Computed values

- amorphous InGaZnO4 (cooled at 270 K/ps), O atom (bonded to 2 Ga and 1 Zn; 3.45 Å from the defect) at an O vacancy holding one H (charge +1; as H on metal; the missing O was bonded to 2 In and 1 Zn; nearest metals Zn at 1.9 Å, In at 2.1 Å, In at 2.3 Å, Ga at 3.2 Å and Ga at 3.3 Å): LAK on r²SCAN geometries (remark: such values missed their lab check; a learned potential made the glass) NQCC C_Q for ¹⁷O 5.19 MHz
- otherwise H-saturated Si(001)-2×1 with in-plane strain ε∥ = +1.5%, reaction Cl* + H* → HCl(g) (recombinative desorption) at neighbouring atoms of two dimers in one row (Si-Cl and Si-H), in-plane supercell area 2.44 nm²: transition-state theory on rev-vdW-DF2//r²SCAN+rVV10 (remark: r2SCAN+rVV10 missed its lab check on barriers; a lower path may exist; the products lie above the transition state) log10 of k in 1/s for the activated step at a temperature of 400 °C -6.2, log10 of k in 1/s for the activated step at a temperature of 600 °C -1.6, log10 of k in 1/s for the activated step at a temperature of 800 °C 1.3, log10 of k in 1/s for the activated step at a temperature of 1000 °C 3.3
- a 4-atom Ni cluster on monolayer MoSe2, unreacted with the surface: rev-vdW-DF2 (remark: the same calculation in r2SCAN+rVV10 missed its lab check; rests on an intact structure that is metastable against reacting with the surface) energy of the heaped or upright form less the flat-lying form -0.53 eV
- zinc-blende AlAs (space group F-43m), Si on Al's site next to interstitial H, in its lowest form at each charge: DD-r²SCAN (remark: the pair may not be bound; not checked against measurements) relaxation volume ΔV_rel of the +2 charge state, Fermi energy at the valence band edge 7.0 Å3, relaxation volume for q = +2, E_F at the CBM 1.1 Å3, lowest (most negative or least positive) strain derivative of the formation energy among defect orientations, (001) biaxial tension, charge state +2, Fermi level at the valence band maximum -52 meV/%, biaxial strain coefficient of the defect formation energy ((001) plane, tensile positive), highest value over all orientations, charge state +2, Fermi energy at the valence-band edge -27 meV/%, lowest slope of formation energy vs. tensile strain among defect orientations, uniaxial stress along [110], charge +2, Fermi level at the valence band maximum -43 meV/%, max ∂E_form/∂ε for [110] uniaxial stress, tension positive, maximum taken over orientations, charge state q = +2, ε_F = VBM -6 meV/%
- C_Si at the coherent C54-TiSi₂(001)/O-terminated SiO₂(0001) (α-quartz) interface, substituting for Si 1.3 Å from the interface plane, one solute atom per 0.59 nm², matched at 1:1 surface cells, rotated by 0.1°, SiO2 strained by -2.9% and -3.4%, with a the shortest axis and c the longest: DFT-r2SCAN (remark: not checked against measurements; an idealized interface, with no sites tried inside the SiO2; the solute relaxes over 1 Å off that site) E_seg relative to a substitutional site in bulk TiSi₂ (negative if bound) -2.70 eV
- zinc-blende GeSi (space group F-43m), Cr on Ge's site, ordered model, neutral, 2 unpaired electrons, 1e20 defects/cm³, 300 K, relaxation-time approximation: r²SCAN + T-matrix and Boltzmann transport (remark: this method missed its lab check; leaves out scattering by the defect's spin or reorientation; the real, disordered material conducts heat much less well) ν at 50% cumulative κ_L 1.7 THz, phonon MFP at 50% thermal conductivity accumulation 620 nm
- gaseous CClI2, name: chlorodiiodomethyl radical: ωB97X-D3(BJ) ZPE 0.153 eV
- sublimation 2 In(C4H7)3(s) → In2C24H42(g) (C4H7 has SMILES C=C([CH2-])C), chain structure, P21/c, Z = 4 (primitive cell): PBE0-D4//rev-vdW-DF2 (remark: the same calculation in rev-vdW-DF2 missed its lab check on differences between like compounds) E_sub (no ZPE or thermal corrections) 182.0 kJ mol⁻¹, latent heat of sublimation at 298 K, estimated by subtracting 2RT from the static energy 177.1 kJ mol⁻¹
- aqueous-phase Si–O bond rupture by OH⁻ in a strained SiO₂ model (Si(OH)₂-O unit of the Si(OH)₂O(SiH₂O) ring), 3 additional explicit water molecules, 1 M etchant, associative mechanism: ωB97M-V/SMD//B3LYP-D4 (remark: this method missed its lab check) relative electronic energy of intermediate 3 (adduct, separated reactants as zero) -137.5 kJ mol⁻¹, TS4 electronic energy relative to infinitely separated reactants (Si-O bond scission) -132.2 kJ mol⁻¹, ΔE_elec of the product complex vs. separated reactants -192.1 kJ mol⁻¹
- gaseous Te(NEt2)2: PBE0-D3(BJ) permanent electric dipole moment 1.24 D, E_HOMO -5.82 eV, calculated H-L gap 5.32 eV, E_ZPVE 728.3 kJ mol⁻¹, molar entropy under standard conditions of pressure, 298 K 523 J/(mol K), ω of the strongest IR band (harmonic) 3128 cm⁻¹
- the fourth transition state in the aqueous cleavage of the Si-O bond of Si(OH)3-OSn(OH)3 (a cluster model of a silicate of Sn) by H3PO4, 3 further explicit waters, etchant at 1 mol/L, associative path; at this point: H transfer: ωB97M-V/SMD//B3LYP-D4 WBI of the Si–O bond to the leaving group 0.58, IAO atomic charge at the Si centre 1.88 e, q_IAO(leaving O) -0.85 e
- N dopant at the O site of amorphous In-Zn-O with cation ratio In:Zn = 1:5, O site with d(O–Zn) = 1.94 Å and d(O–In) = 2.09, 2.25 Å in the defect-free cell: DFT-r2SCAN (remark: a learned potential made the glass; not checked against measurements, and a related check on crystals missed; a single hole may be bound too weakly; one site in one model; may include the glass's own relaxation) defect correlation energy U_eff -0.36 eV